Calculated properties

α-cristobalite SiO2(101) with 2.4 OSiMe3 and 2.4 OH per nm², reaction O-H* + ZnEt2 → O-ZnEt* + C2H6 (first ligand exchange), 1.63 nm² cell by r²SCAN+rVV10 → highest occupied level of the slab relative to the vacuum level after the reaction and removal of any gaseous product -6.48 eV, slab LUMO energy relative to vacuum after the reaction step (any gaseous product removed) -0.92 eV, μ<sub>after</sub> − μ<sub>before</sub> for the surface in this step (per cell, outward component, without any gaseous product) 0.15 e Å